First-principles data

Compound, Case, Theory, Remark, Result
vacuum-separated Hf0.5Zr0.5O2 (100) slab containing 6 cation planes and constructed from the non-centrosymmetric orthorhombic structure (space group Pca2_1), "P ∥ c, alternating Hf/Zr planes, 1×2 supercell, unpassivated, 2 Sm_Hf + 1 V_O per 51 Å² cell, dopants in the topmost cation layer of the face with the lower pre-doping vacuum level", PBEsol on r²SCAN+rVV10 geometries, not checked against measurements; the doped film is only metastable, "Sm incorporation energy from bixbyite Sm2O3 with monoclinic HfO2 formed -0.049 eV per Sm; ΔE_vac(doped) − ΔE_vac(undoped), both taken as the originally higher-E_vac face minus the originally lower one 1.29 eV"
I41/amd TiO2 (anatase) as a freestanding (101) slab 6 cation layers thick, "Sm-doped on Ti sites in a 2×1 cell, 2 Sm and 1 O vacancy per 39 Å² cell, bare, dopants in the middle layers", PBEsol on r²SCAN+rVV10 geometries, not checked against measurements, solution energy (taking up bixbyite Sm2O3 and giving off rutile TiO2) 0.875 eV per Sm; unsigned change in vacuum-level step relative to the undoped film 0.31 eV